| compound | symmetry | case | method | remark | result |
|---|---|---|---|---|---|
| TiSi | Pnma | Os on Ti's site | optB86b-vdW on r2SCAN geometries | not checked against measurements | solution energy of Os relative to bulk Os and bulk Ti 2.13 eV |
| Ti2AlC | P63/mmc | Cr on Ti's site | optB86b-vdW on r2SCAN geometries | not checked against measurements | solution energy of Cr relative to bulk Cr and bulk Ti 1.22 eV |
| an extra W atom in phosphosilicate glass with one P to eight Si | - | charge 0, mean over cells' lowest sites | r²SCAN | not checked against measurements; the glass is a bond-switching model | solution energy with respect to elemental bulk W 2.72 eV; solution energy relative to a free tungsten atom -5.21 eV |
| V | Im-3m | interstitial F, most stable site, F next to 6 V, F taken from HF with release of H2 | r²SCAN | not checked against measurements; run without spin, though r2SCAN would give the crystal moments | dissolution energy neglecting zero-point vibrations 0.32 eV; dissolution energy including zero-point vibrational energy 0.27 eV |
| rhodium monosilicide | Pnma, No. 62 | Mn replacing Rh (MnRh), chemical potentials bounded by the elemental phases or spontaneous vacancy formation, competing compounds not considered | optB86b-vdW on r2SCAN geometries | not checked against measurements | heat of solution of bulk manganese at the Rh-rich limit 1.24 eV; heat of solution of bulk manganese at the Si-rich limit -0.33 eV |
| VSi2 | P6222 | F trapped at a vacancy of V, F next to 3 Si, including the vacancy's formation, F taken from F2 gas, removed V referred to the pure element | r²SCAN | not checked against measurements | dissolution energy neglecting zero-point vibrations 2.01 eV; dissolution energy including zero-point vibrational energy 2.03 eV |
| purple gold | Fm-3m, No. 225 | Ni replacing Al (NiAl) | PBEsol on r2SCAN geometries | not checked against measurements | solution energy of Ni relative to bulk Ni and bulk Al 1.20 eV |
| MoC | P-6m2 | Ag on C's site, rich limits set by the pure elements or spontaneous vacancies, ignoring other compounds | optB86b-vdW on r2SCAN geometries | not checked against measurements | heat of solution of bulk silver at the Mo-rich limit 8.23 eV; heat of solution of bulk silver at the C-rich limit 8.68 eV |
| Mo2C | Pbcn | interstitial Cr | optB86b-vdW on r2SCAN geometries | not checked against measurements | Cr defect formation energy (reference: elemental bulk Cr) 4.05 eV |